[DFT (LDA)] (110)-oriented SrTiO3/SrZrO3 perovskite superlattice, 3:1 cation-plane layering, stress-free cell, P21 symmetry, pc axes with a ≤ b, single domain at 0 K under fixed strain (remark: the same calculation in r2SCAN+rVV10 missed its lab check; the cell is polar, so this may be a frozen ferroelectric's response; omits the quantum motion that keeps real SrTiO3 non-polar): lowest principal static permittivity = 53.1, middle principal static permittivity = 78.8, highest principal static permittivity = 119
[DFT-r2SCAN] Ru (P63/mmc), Mn-Mn pair (Mn on Ru's site), 96-site supercell, 4.69 Å apart, on lattice sites 4.69 Å apart, sharing 2 host neighbours, antiparallel moments: change in the relaxation volume on pairing = 0.0 Å³, largest displacement of a host atom = 0.01 Å, Bader charge of Mn = 0.69 e, shortest Mn-Ru distance = 2.65 Å, displacement of Mn off the lattice site = 0.00 Å
[PBEsol ΔSCF on HSE06 geometries] o-Hf0.5Zr0.5O2(100) on a-SiO2, Si atom (bonded to 4 O at 1.58 to 1.64 Å; 3.9 Å from the defect's centre; 0.5 Å into the amorphous SiO2 from the interface) at interstitial H (charge +1; 1.0 Å into the amorphous SiO2 from the interface) in a stack (remark: atoms' shifts narrowly missed their lab check; one small model of the interface; the alloy is an ordered stand-in; the frozen core made Si's shifts 12% too large in test molecules): core-level Si 2p binding-energy shift (relative to the mean line inside the amorphous SiO2 without the defect) = -0.57 eV, initial-state part of the Si 2p shift (relative to the mean line inside the amorphous SiO2 without the defect) = -0.04 eV, final-state (screening) part of the Si 2p shift (relative to the mean line inside the amorphous SiO2 without the defect) = -0.53 eV
[r²SCAN (VASP)] indium(III) arsenide (InAs) (F-43m), Fe on In's site at the intrinsic stacking fault on (111), charge state 0, relative to its bulk site (remark: not checked against measurements): site energy (0.4 Å from the fault's middle towards the cation face, in hexagonal stacking) = -0.007 eV, site energy (3.1 Å from the fault's middle towards the anion face, in hexagonal stacking) = -0.011 eV, site energy (4.0 Å from the fault's middle towards the cation face, in cubic stacking) = 0.003 eV, site energy (11.1 Å from the fault's middle towards the cation face, in cubic stacking) = 0.000 eV
[DFT-r2SCAN] baddeleyite-type hafnium dioxide, (C_{O} + Y_{Hf}) complex, +3 charge state, on the oxygen site with 3 hafnium neighbors between 2.04 and 2.14 Å: Bader charge of O (one atom 3.0 Å from the defect's centre) = -1.36 e, Bader charge of O (one atom 3.1 Å from the defect's centre) = -1.35 e, Bader charge of O (one atom 3.2 Å from the defect's centre, the lower in value of 2 sorts there) = -1.37 e, Bader charge of O (mean over 2 atoms 3.2 Å from the defect's centre, the higher in value of 2 sorts there) = -1.31 e, Bader charge of O (one atom 3.3 Å from the defect's centre) = -1.35 e, Bader charge of Hf (one atom 3.5 Å from the defect's centre) = 2.64 e
[r²SCAN on r²SCAN+rVV10 geometries] H-covered Ge(100)-p(2×1) with all dimers doubly occupied (one H per dimer Ge), N atom (in C9H17N2Zr; bonded to 2 C and Zr; one of 2 alike) of the adsorbed product of the step Ge-H* + ZrCp(NMe2)3 → Ge-Zr(C5H5)(NMe2)2* + HNMe2, at a coverage of 0.78/nm² (remark: the product may have lower forms): Bader charge of N (ground state) = -1.28 e, Bader charge of N (with the core hole, counting its charge) = -1.21 e, adsorbate's gain of Bader electrons with the core hole (which overstates the charge transfer) = 0.21, range of the initial-state N 1s shifts over the like atoms (highest less lowest) = 0.26 eV
[PBEsol ΔSCF on r²SCAN+rVV10 geometries] clean GaAs(110) surface, F atom (bonded to Ga of the surface; F-surface Ga 1.76 Å) of reacted NF3 (split into FN (on As and Ga) and 2 × F (on Ga)), at a coverage of 0.74/nm² (remark: not checked against measurements; other products may be lower): core-level F 1s binding-energy shift (relative to F bonded to N in gaseous NF3) = -6.28 eV
[DFT-r2SCAN] titanium mononitride (TiN) (Fm-3m), ordered alloy with Nb on 1 of 8 Ti sites, neutral Ti7NbN8 cell of symmetry Fm-3m, in tension along [100], other stresses relaxed: distance between the Ti-N neighbours that the load stretches most (at 12.5% tensile strain) = 2.399 Å, distance between the Ti-N neighbours that the load stretches most (at 13.6% tensile strain) = 2.429 Å, distance between the Ti-N neighbours that the load stretches most (at 15% tensile strain) = 2.464 Å, distance between the Ti-N neighbours that the load stretches most (at 17.5% tensile strain) = 2.532 Å